compound, system, method, remark, "O 1s binding energy (referenced to the vacuum level of the adsorbate-free surface, calibrated to one measured line) [eV]", oxygen 1s core-electron binding energy shift (ΔCEBE) from the same level in the substrate [eV]
F-terminated amorphous HfO2 (6.7 F nm⁻²), "surface O atom (bonded to 4 Hf; 3.6 Å below the adsorbate-free surface's top heavy atom) beside intact adsorbed HfCl4, coverage 0.84 per nm²", PBEsol ΔSCF on r2SCAN+rVV10 geometries, "its lab check passed, but had no case like this; one small patch, and a learned potential made the glass; the surface is metastable, as it has a lower form; a bond of the surface opens", 536.24, 0.46
"dried a-SiO2 with strained, exposed Si atoms and 1.4 free OH groups per nm²", "O atom (bonded to C; one of 2 alike) of intact adsorbed CoCp(CO)2, coverage 0.69 per nm²", HSE06 ΔSCF on r2SCAN+rVV10 geometries, "its lab check passed, but had no case like this; one small patch, and a learned potential made the glass; the surface is metastable, as it has a lower form; at best metastable, as a reacted form is lower", 540.24, 2.08